crystal	symmetry	system	theory	remark	result
cubic NiAl	Pm-3m	diffusion of interstitial C	r2SCAN + harmonic transition-state theory	not checked against measurements	log10 diffusivity (m²/s, T = 100 °C) -12.0; log10 diffusivity (m²/s, T = 400 °C) -9.6; log10 diffusivity (m²/s, T = 800 °C) -8.5; diffusion activation energy Q (from the slope of the Arrhenius plot at 400 °C) 0.39 eV; log10 D0 (D0 in m²/s, T = 400 °C) -6.7
one additional Cl atom incorporated in an amorphous Ti37Al27C36 matrix	-	mean of per-cell values, not corrected for tunneling	RPBE + harmonic transition-state theory on rescaled r2SCAN geometries and vibrations	not checked against measurements; a site's energy may be too low, if the glass itself settled; a most stable site has a host atom moved to another place, and a lower one may have been missed; mostly host atoms move at a saddle, so the prefactor is poor; for H in metallic glasses such barriers are mostly above the measured ones; a learned potential made the glass; may be off by several orders of magnitude	base-10 logarithm of the diffusivity in m²/s at 25 °C -44.7; base-10 logarithm of the diffusivity in m²/s at 100 °C -37.2; base-10 logarithm of the diffusivity in m²/s at 400 °C -23.7
cubic W	Im-3m	diffusion of interstitial H, tunneling neglected	r2SCAN + harmonic transition-state theory	this method missed its lab check on activation energies	log10 diffusivity (m²/s, T = 100 °C) -9.6; log10 diffusivity (m²/s, T = 400 °C) -8.3; log10 diffusivity (m²/s, T = 800 °C) -7.7; diffusion activation energy Q (from the slope of the Arrhenius plot at 400 °C) 0.22 eV; log10 D0 (D0 in m²/s, T = 400 °C) -6.7
cubic Mo3Al	Pm-3n	diffusion of interstitial F	PBEsol + harmonic transition-state theory on rescaled r2SCAN geometries and vibrations	not checked against measurements	log10 diffusivity (m²/s, T = 100 °C) -10.0; log10 diffusivity (m²/s, T = 400 °C) -8.6; log10 diffusivity (m²/s, T = 800 °C) -8.0; diffusion activation energy Q (from the slope of the Arrhenius plot at 400 °C) 0.23 eV; log10 D0 (D0 in m²/s, T = 400 °C) -6.9
Ru	P63/mmc	Br migration by the interstitial mechanism, in the fastest direction, within the (001) plane	PBEsol + harmonic transition-state theory on rescaled r2SCAN geometries and vibrations	not checked against measurements; the small cell strains the interstitial, raising its energy; the small cell strains the saddle, raising its energy; most of the impurity would be trapped at vacancies, so a measured diffusivity would be lower	log10 diffusivity (m²/s, T = 100 °C) -14.6; log10 diffusivity (m²/s, T = 400 °C) -11.0; log10 diffusivity (m²/s, T = 800 °C) -9.3; diffusion activation energy Q (from the slope of the Arrhenius plot at 400 °C) 0.60 eV; log10 D0 (D0 in m²/s, T = 400 °C) -6.5
trigonal Ta2N	P-31m	diffusion of interstitial O, slowest axis ∥ [001]	r2SCAN+rVV10 + harmonic transition-state theory on rescaled r2SCAN geometries and vibrations	not checked against measurements	log10 diffusivity (m²/s, T = 100 °C) -34.2; log10 diffusivity (m²/s, T = 400 °C) -21.7; log10 diffusivity (m²/s, T = 800 °C) -15.9; diffusion activation energy Q (from the slope of the Arrhenius plot at 400 °C) 2.07 eV; log10 D0 (D0 in m²/s, T = 400 °C) -6.2
orthorhombic NiSi	Pnma	diffusion of interstitial P, parallel to [010], the direction of highest diffusivity, at equilibrium P replaces one Ni and pushes it off its site	PBEsol + harmonic transition-state theory on rescaled r2SCAN geometries and vibrations	not checked against measurements; one saddle of the network is mostly a move of host atoms, with an assumed prefactor; most of the impurity would be trapped at vacancies, so a measured diffusivity would be lower; reaching this path from the most stable site may cost more	log10 diffusivity (m²/s, T = 100 °C) -25.8; log10 diffusivity (m²/s, T = 400 °C) -17.4; log10 diffusivity (m²/s, T = 800 °C) -13.5; diffusion activation energy Q (from the slope of the Arrhenius plot at 400 °C) 1.40 eV; log10 D0 (D0 in m²/s, T = 400 °C) -6.9
TaN	P-6m2	O migration by the interstitial mechanism, in the slowest direction, within the (001) plane	RPBE + harmonic transition-state theory on rescaled r2SCAN geometries and vibrations	not checked against measurements; a lower path may have been missed; most of the impurity would be trapped at vacancies, so a measured diffusivity would be lower	log10 diffusivity (m²/s, T = 100 °C) -66.4; log10 diffusivity (m²/s, T = 400 °C) -39.3; log10 diffusivity (m²/s, T = 800 °C) -26.7; diffusion activation energy Q (from the slope of the Arrhenius plot at 400 °C) 4.51 eV; log10 D0 (D0 in m²/s, T = 400 °C) -5.6
Pt	Fm-3m	C migration by the interstitial mechanism	PBEsol + harmonic transition-state theory on rescaled r2SCAN geometries and vibrations	the same calculation in r2SCAN missed its lab check on diffusivities; run without spin, though r2SCAN would give the crystal moments	log10 diffusivity (m²/s, T = 100 °C) -20.7; log10 diffusivity (m²/s, T = 400 °C) -14.2; log10 diffusivity (m²/s, T = 800 °C) -11.2; diffusion activation energy Q (from the slope of the Arrhenius plot at 400 °C) 1.07 eV; log10 D0 (D0 in m²/s, T = 400 °C) -6.2
cubic Ni3Si	Pm-3m	diffusion of interstitial B	r2SCAN+rVV10 + harmonic transition-state theory on rescaled r2SCAN geometries and vibrations	not checked against measurements; most of the impurity would be trapped at vacancies, so a measured diffusivity would be lower	log10 diffusivity (m²/s, T = 100 °C) -25.6; log10 diffusivity (m²/s, T = 400 °C) -16.5; log10 diffusivity (m²/s, T = 800 °C) -12.3; diffusion activation energy Q (from the slope of the Arrhenius plot at 400 °C) 1.51 eV; log10 D0 (D0 in m²/s, T = 400 °C) -5.3
CuAl2	I4/mcm	Ar migration by the interstitial mechanism, in the fastest direction, along [001]	r2SCAN + harmonic transition-state theory	not checked against measurements; the small cell strains the interstitial, raising its energy; the small cell strains the saddle, raising its energy; one saddle of the network is mostly a move of host atoms, with an assumed prefactor; most of the impurity would be trapped at vacancies, so a measured diffusivity would be lower	log10 diffusivity (m²/s, T = 100 °C) -11.1; log10 diffusivity (m²/s, T = 400 °C) -9.3; log10 diffusivity (m²/s, T = 800 °C) -8.5; diffusion activation energy Q (from the slope of the Arrhenius plot at 400 °C) 0.29 eV; log10 D0 (D0 in m²/s, T = 400 °C) -7.1
TiAl	P4/mmm	H migration by the interstitial mechanism, no tunneling, in the fastest direction, within the (001) plane	r2SCAN + harmonic transition-state theory	not checked against measurements; run without spin, though r2SCAN would give the crystal moments	log10 diffusivity (m²/s, T = 100 °C) -13.9; log10 diffusivity (m²/s, T = 400 °C) -10.4; log10 diffusivity (m²/s, T = 800 °C) -8.8; diffusion activation energy Q (from the slope of the Arrhenius plot at 400 °C) 0.57 eV; log10 D0 (D0 in m²/s, T = 400 °C) -6.1
Hf	P63/mmc	O migration by the interstitial mechanism, in the slowest direction, nearly isotropic	r2SCAN + harmonic transition-state theory	this method missed its lab check on diffusivities	log10 diffusivity (m²/s, T = 100 °C) -36.4; log10 diffusivity (m²/s, T = 400 °C) -22.9; log10 diffusivity (m²/s, T = 800 °C) -16.7; diffusion activation energy Q (from the slope of the Arrhenius plot at 400 °C) 2.23 eV; log10 D0 (D0 in m²/s, T = 400 °C) -6.2
Ru2Al3	I4/mmm	Cl migration by the interstitial mechanism, in the fastest direction, within the (001) plane	PBEsol + harmonic transition-state theory on rescaled r2SCAN geometries and vibrations	not checked against measurements; most of the impurity would be trapped at vacancies, so a measured diffusivity would be lower; reaching this path from the most stable site may cost more	log10 diffusivity (m²/s, T = 100 °C) -28.2; log10 diffusivity (m²/s, T = 400 °C) -18.4; log10 diffusivity (m²/s, T = 800 °C) -13.9; diffusion activation energy Q (from the slope of the Arrhenius plot at 400 °C) 1.62 eV; log10 D0 (D0 in m²/s, T = 400 °C) -6.2
Ti2AlN	P63/mmc	H migration by the interstitial mechanism, no tunneling, in the slowest direction, along [001]	r2SCAN + harmonic transition-state theory	not checked against measurements	log10 diffusivity (m²/s, T = 100 °C) -46.5; log10 diffusivity (m²/s, T = 400 °C) -28.0; log10 diffusivity (m²/s, T = 800 °C) -19.5; diffusion activation energy Q (from the slope of the Arrhenius plot at 400 °C) 3.06 eV; log10 D0 (D0 in m²/s, T = 400 °C) -5.1
trigonal Ni2Al3	P-3m1	diffusion of interstitial C, easiest diffusion direction, lying in (001)	r2SCAN + harmonic transition-state theory	not checked against measurements	log10 diffusivity (m²/s, T = 100 °C) -13.4; log10 diffusivity (m²/s, T = 400 °C) -10.3; log10 diffusivity (m²/s, T = 800 °C) -8.8; diffusion activation energy Q (from the slope of the Arrhenius plot at 400 °C) 0.52 eV; log10 D0 (D0 in m²/s, T = 400 °C) -6.4